r²SCAN run on MgPd9Ta2 [#139] finished: unscreened intraband plasma energy = 3.32 eV, lowest bare plasma energy over all polarisations = 2.71 eV, position of the lowest plasmon resonance = 9.29 eV, solar absorptivity of the opaque material = 41 %, visible light transmittance of a 10 nm film = 13 %, hyperbolic bandwidth = 0.00 eV
r²SCAN run on Mg6Pd5Rh [#65] finished: unscreened intraband plasma energy = 5.53 eV, lowest bare plasma energy over all polarisations = 5.29 eV, position of the lowest plasmon resonance = 14.59 eV, localized surface plasmon resonance quality factor −ε_1/ε_2 at 633 nm = 0.70, solar absorptivity of the opaque material = 30 %, visible light transmittance of a 10 nm film = 34 %
r²SCAN run on Ir4La2MgSi3 [#115] finished: unscreened intraband plasma energy = 3.76 eV, lowest bare plasma energy over all polarisations = 3.35 eV, position of the lowest plasmon resonance = 16.21 eV, solar absorptivity of the opaque material = 48 %, visible light transmittance of a 10 nm film = 26 %, hyperbolic bandwidth = 0.00 eV
r²SCAN run on Ho2Zn17 [#166] finished: unscreened intraband plasma energy = 4.48 eV, lowest bare plasma energy over all polarisations = 4.40 eV, position of the lowest plasmon resonance = 12.69 eV, localized surface plasmon resonance quality factor −ε_1/ε_2 at 633 nm = 0.02, solar absorptivity of the opaque material = 35 %, visible light transmittance of a 10 nm film = 14 %
r²SCAN run on AmCe2O6 [#164] finished: unscreened intraband plasma energy = 1.34 eV, lowest bare plasma energy over all polarisations = 0.05 eV, position of the lowest plasmon resonance = 0.59 eV, width of the transparent region above the plasmon frequency = 0.40 eV, solar absorptivity of the opaque material = 77 %, visible light transmittance of a 10 nm film = 77 %
r²SCAN run on Mg4Ir2InSn [P-6m2] finished: unscreened intraband plasma energy = 4.85 eV, lowest bare plasma energy over all polarisations = 3.43 eV, position of the lowest plasmon resonance = 13.70 eV, localized surface plasmon resonance quality factor −ε_1/ε_2 at 633 nm = 0.24, solar absorptivity of the opaque material = 44 %, visible light transmittance of a 10 nm film = 37 %
r²SCAN run on Ta3TiW4 [#71] finished: unscreened intraband plasma energy = 6.13 eV, lowest bare plasma energy over all polarisations = 5.07 eV, position of the lowest plasmon resonance = 23.39 eV, solar absorptivity of the opaque material = 36 %, visible light transmittance of a 10 nm film = 21 %, hyperbolic bandwidth = 0.00 eV
r²SCAN run on GeMo5V6 [#71] finished: unscreened intraband plasma energy = 3.78 eV, lowest bare plasma energy over all polarisations = 3.54 eV, position of the lowest plasmon resonance = 12.52 eV, localized surface plasmon resonance quality factor −ε_1/ε_2 at 633 nm = 0.06, solar absorptivity of the opaque material = 36 %, visible light transmittance of a 10 nm film = 15 %
r²SCAN run on Sr2AgZnN [P21/m] finished: unscreened intraband plasma energy = 2.68 eV, lowest bare plasma energy over all polarisations = 1.44 eV, position of the lowest plasmon resonance = 9.62 eV, solar absorptivity of the opaque material = 53 %, visible light transmittance of a 10 nm film = 50 %, hyperbolic bandwidth = 0.25 eV
r²SCAN run on Ir3Ta [#194] finished: unscreened intraband plasma energy = 5.06 eV, lowest bare plasma energy over all polarisations = 4.58 eV, solar absorptivity of the opaque material = 45 %, visible light transmittance of a 10 nm film = 16 %, hyperbolic bandwidth = 0.00 eV, ⟨ε_2^inter⟩ (800–2500 nm) = 23
r²SCAN run on AlPd2ScSr [#119] finished: unscreened intraband plasma energy = 3.85 eV, lowest bare plasma energy over all polarisations = 3.57 eV, position of the lowest plasmon resonance = 11.82 eV, localized surface plasmon resonance quality factor −ε_1/ε_2 at 633 nm = 0.34, solar absorptivity of the opaque material = 44 %, visible light transmittance of a 10 nm film = 36 %
r²SCAN run on Sc3AgGa2 [P4/mmm] finished: unscreened intraband plasma energy = 2.89 eV, lowest bare plasma energy over all polarisations = 2.62 eV, position of the lowest plasmon resonance = 13.29 eV, localized surface plasmon resonance quality factor −ε_1/ε_2 at 633 nm = 0.11, solar absorptivity of the opaque material = 44 %, visible light transmittance of a 10 nm film = 24 %
r²SCAN run on Au3PSr2 [#69] finished: unscreened intraband plasma energy = 3.22 eV, lowest bare plasma energy over all polarisations = 1.27 eV, position of the lowest plasmon resonance = 9.56 eV, localized surface plasmon resonance quality factor −ε_1/ε_2 at 633 nm = 0.07, solar absorptivity of the opaque material = 51 %, visible light transmittance of a 10 nm film = 37 %
r²SCAN run on ordered Nb2Ga0.5Al0.5 [#124] finished: unscreened intraband plasma energy = 3.70 eV, lowest bare plasma energy over all polarisations = 3.38 eV, position of the lowest plasmon resonance = 19.13 eV, solar absorptivity of the opaque material = 41 %, visible light transmittance of a 10 nm film = 17 %, hyperbolic bandwidth = 0.00 eV
r²SCAN run on HfSc2Si2 [#127] finished: unscreened intraband plasma energy = 3.11 eV, lowest bare plasma energy over all polarisations = 3.01 eV, position of the lowest plasmon resonance = 16.45 eV, solar absorptivity of the opaque material = 49 %, visible light transmittance of a 10 nm film = 31 %, hyperbolic bandwidth = 0.00 eV
r²SCAN run on Au4GaLa2Si3 [#115] finished: unscreened intraband plasma energy = 4.87 eV, lowest bare plasma energy over all polarisations = 3.81 eV, position of the lowest plasmon resonance = 13.29 eV, solar absorptivity of the opaque material = 44 %, visible light transmittance of a 10 nm film = 23 %, hyperbolic bandwidth = 0.00 eV
r²SCAN run on AgRhSc2 [#123] finished: unscreened intraband plasma energy = 5.50 eV, lowest bare plasma energy over all polarisations = 5.22 eV, position of the lowest plasmon resonance = 11.55 eV, localized surface plasmon resonance quality factor −ε_1/ε_2 at 633 nm = 0.39, solar absorptivity of the opaque material = 42 %, visible light transmittance of a 10 nm film = 50 %
r²SCAN run on Ag2SiSnSr [#107] finished: unscreened intraband plasma energy = 5.26 eV, lowest bare plasma energy over all polarisations = 4.86 eV, position of the lowest plasmon resonance = 12.20 eV, solar absorptivity of the opaque material = 47 %, visible light transmittance of a 10 nm film = 38 %, hyperbolic bandwidth = 0.00 eV
r2SCAN+rVV10 run on CsHgTe2 [#66] finished: unscreened intraband plasma energy = 1.98 eV, lowest bare plasma energy over all polarisations = 1.31 eV, position of the lowest plasmon resonance = 7.83 eV, solar absorptivity of the opaque material = 73 %, visible light transmittance of a 10 nm film = 55 %, hyperbolic bandwidth = 0.00 eV
r²SCAN run on GaMg3Rh2Y3 [#189] finished: unscreened intraband plasma energy = 3.45 eV, lowest bare plasma energy over all polarisations = 2.81 eV, position of the lowest plasmon resonance = 13.02 eV, localized surface plasmon resonance quality factor −ε_1/ε_2 at 633 nm = 0.21, solar absorptivity of the opaque material = 38 %, visible light transmittance of a 10 nm film = 22 %
r²SCAN run on MoPtSi [#62] finished: unscreened intraband plasma energy = 2.80 eV, lowest bare plasma energy over all polarisations = 2.51 eV, position of the lowest plasmon resonance = 22.74 eV, solar absorptivity of the opaque material = 46 %, visible light transmittance of a 10 nm film = 19 %, hyperbolic bandwidth = 0.00 eV
r²SCAN run on CaGa6Y [#25] finished: unscreened intraband plasma energy = 4.95 eV, lowest bare plasma energy over all polarisations = 3.20 eV, position of the lowest plasmon resonance = 13.63 eV, localized surface plasmon resonance quality factor −ε_1/ε_2 at 633 nm = 0.36, solar absorptivity of the opaque material = 32 %, visible light transmittance of a 10 nm film = 16 %
r²SCAN run on Ru2NbAl [P4/mmm] finished: unscreened intraband plasma energy = 2.83 eV, lowest bare plasma energy over all polarisations = 2.35 eV, position of the lowest plasmon resonance = 16.62 eV, threshold photon energy ħω_ib for interband absorption = 0.35 eV, solar absorptivity of the opaque material = 45 %, visible light transmittance of a 10 nm film = 12 %
r²SCAN run on FeAl [P4/mmm] finished: unscreened intraband plasma energy = 4.71 eV, lowest bare plasma energy over all polarisations = 4.58 eV, position of the lowest plasmon resonance = 19.16 eV, solar absorptivity of the opaque material = 46 %, visible light transmittance of a 10 nm film = 30 %, hyperbolic bandwidth = 0.00 eV